Simulation summary

| Compound | Space group | Functional | Result |
|---|---|---|---|
| Pd1 Zn4 | No. 65 | r²SCAN | V_zz at the Pd nucleus -5.74 ×10²¹ V/m²; η_Q(Pd) 0.40; absolute value of the nuclear quadrupole coupling constant of palladium 91.5 MHz; max. NQR freq. (Pd) 26.7 MHz |
| C1 Mg1 Sc2 Zr1 | No. 123 | r²SCAN | V_zz at the Sc nucleus -8.70 ×10²¹ V/m²; η_Q(Sc) 0.17; absolute value of the nuclear quadrupole coupling constant of scandium 46.3 MHz; max. NQR freq. (Sc) 9.89 MHz; V_zz at the Mg nucleus 0.10 ×10²¹ V/m²; η_Q(Mg) 0.00 |
| Br6 Ce1 In1 Mg1 | No. 163 | r²SCAN+U | V_zz at the Mg nucleus -0.106 ×10²¹ V/m²; η_Q(Mg) 0.00; absolute value of the nuclear quadrupole coupling constant of magnesium 0.509 MHz; max. NQR freq. (Mg) 0.153 MHz; V_zz at the In nucleus -0.67 ×10²¹ V/m²; η_Q(In) 0.00 |
| Al1 La1 Mg1 | No. 186 | r²SCAN | V_zz at the La nucleus -4.97 ×10²¹ V/m²; η_Q(La) 0.00; absolute value of the nuclear quadrupole coupling constant of lanthanum 24.8 MHz; max. NQR freq. (La) 5.31 MHz; V_zz at the Mg nucleus 1.65 ×10²¹ V/m²; η_Q(Mg) 0.00 |